We ran DFT-LDA on orthorhombic Cu3NbS2Te2 (Cmm2, orthorhombic) (at the lattice parameters of Cu3VS2Te2) and found that its theoretical band-gap energy is 0.96 eV.